First-principles data

DFT (r2SCAN) gives Ti4AlAg3 [I4/mmm] a density of 6.771 g/cm³, a mean distance to the nearest neighbour of 2.814 Å, a lattice constant a of 5.628 Å, a lattice constant c of 8.395 Å, a mean distance from Al to its 12 nearest neighbours of 2.866 Å and a mean distance from Ag to its 12 nearest neighbours of 2.866 Å.